First-principles data

monoclinic Na$_{2}$Li$_{2}$TiO$_{4}$ (C2/m, monoclinic) by DFT-r2SCAN -> lowest optical-branch frequency at the BZ center (negative for an imaginary mode) -131.7 1/cm, orientationally averaged electronic relative permittivity ε$_{r}$,∞ 3.443, orientationally averaged refractive index in the long-wavelength limit 1.855
Ga2Al2N3P (P3m1) by SevenNet-l3i5 (machine-learned potential) (remark: without LO-TO splitting) -> highest optical phonon frequency at Γ 721 1/cm
orthorhombic V$_{4}$Pd (Fmmm, orthorhombic) by PET-OMat-S (machine-learned potential) -> VRH shear modulus G 40.75 GPa, VRH-averaged elastic modulus E 113.5 GPa, Poisson's ratio (Voigt–Reuss–Hill average) 0.392, polycrystalline P-wave velocity 5.556 km s⁻¹, S-wave velocity of the polycrystalline material 2.338 km s⁻¹, Debye characteristic temperature from elastic data 328.0 K
trigonal TiMoHfC$_{3}$ (P3m1, trigonal) by PET-OMat-S (machine-learned potential) (remark: without LO-TO splitting) -> highest optical phonon frequency at Γ 670 1/cm
rhombohedral Fe$_{2}$BiNbO$_{6}$ (R3, rhombohedral) by DFT-r2SCAN -> harmonic average of the effective mass of holes over crystal directions 7.663 mₑ, maximum local spin moment 3.610 μ_B
rhombohedral strontium zincate (SrZnO$_{2}$) (R-3m, rhombohedral), under biaxial strain of -2% in the (10-10) plane by DFT-r2SCAN -> lowest optical-branch frequency at the BZ center (negative for an imaginary mode) 117.4 1/cm, orientationally averaged electronic relative permittivity ε$_{r}$,∞ 3.209, orientationally averaged refractive index in the long-wavelength limit 1.791
orthorhombic Al$_{4}$N$_{3}$Sb (Pmm2, orthorhombic) by PET-MAD-S 1.6 (machine-learned potential) -> volume 13.3 Å³ per atom
tetragonal AgCu (P4/nmm, tetragonal), lattice fixed to that of RhCu by MS0 -> theoretical energy band gap 0.00 eV